Q: What does HSE06 give for Cd3MgSSe3 in Cm, #8?
A: The unit-cell edge length a is 15.73 Å, the length of lattice vector b is 4.276 Å, the lattice constant c is 7.382 Å, the theoretical density is 4.774 g cm⁻³, the mean nearest-neighbour distance is 2.570 Å and the lattice angle β of the conventional cell is 117.9 deg.